Simulation summary

amorphous form of InGaZnO4, Zn atom (bonded to 4 O; to 5 O without the defect; 2.39 Å from the defect) at an O vacancy (charge +2; the missing O was bonded to 1 In and 3 Zn; nearest metals Zn at 2.2 Å, In at 2.2 Å, Zn at 2.4 Å, Zn at 2.5 Å and Zn at 3.3 Å) by HSE06 on r²SCAN geometries (remark: such values missed their lab check; a learned potential made the glass; the sign means little, as η is near 1) => quadrupole coupling C_Q of ⁶⁷Zn -16.3 MHz